Calculated properties

cuprite (Cu2O), zinc-chlorine pair (ZnCu–ClO)
functional: r²SCAN
ε(+/0) − Ev: -0.08 eV

ZnO, hydrogen-vacancy pair (H_i–Vac_Zn)
functional: PBE0
ε(+/0) − Ev: 0.60 eV
ε(0/-) − Ev: 1.02 eV